DFT results

MgBeSe2 in I-42d, arsenic-on-selenium substitution by r2SCAN, against HSE06's band edges -> donor level below the CBM 2.86 eV, EA − EV 1.42 eV, deepest defect transition level, from the nearer of the VBM and CBM 1.42 eV
Mg2GaSbN4 in Pc, Mn on Mg's site by the study of a defect (r2SCAN, against HSE06's band edges) -> defect formation enthalpy at mid-gap EF under the growth conditions most favourable to the defect 1.58 eV
BaMgO2 in P3_121, beryllium interstitial by the study of a defect (r2SCAN, against HSE06's band edges) -> defect formation enthalpy at mid-gap EF under the growth conditions most favourable to the defect 0.06 eV, interstitial formation energy at mid-gap (elemental reference) -0.78 eV
ErSb24As7S48 in Cm by r2SCAN+rVV10 -> mass per unit volume 4.43 g/cm^3, E_compound − E_competing phases 16 meV per atom
Fe2Ni5Ga in Fmmm, (110) facet by r2SCAN meta-GGA (remark: on (110), O next to Fe, H to Fe and Ni) -> r2SCAN activation energy for dissociation of adsorbed H2O 0.82 eV, energy barrier for dissociating gaseous H2O on the surface (r²SCAN) 0.26 eV, H2O dissociation TS energy (r2SCAN) 0.26 eV
BaBiBS4 in C2/m, (100) facet by r2SCAN meta-GGA -> ionization energy 5.58 eV
SmGaTe2 in R-3m by r2SCAN+rVV10 -> rigidity modulus 25 GPa, elastic modulus (E) 61 GPa
Ag2SiSe2S in Cmc21 by r2SCAN+rVV10 -> mass per unit volume 5.25 g/cm^3, E_compound − E_competing phases 54 meV per atom, cohesive energy (E_coh) 3.61 eV atom⁻¹
Sr3SnO4 in Pmn2_1 by r2SCAN meta-GGA -> mass per unit volume 5.38 g/cm^3, E_compound − E_competing phases 79 meV per atom, cohesive energy (E_coh) 5.07 eV atom⁻¹
Ca7MgTi8O24 in I-4m2, (110) facet by r2SCAN meta-GGA -> γ_surf 1.12 J m-2
Zr2Au in I4/mmm, (105) facet by r2SCAN meta-GGA -> γ_surf 1.68 J m-2
CaGaN in P4/nmm by GGA-PBEsol -> net magnetic moment μ 0.00 μB/atom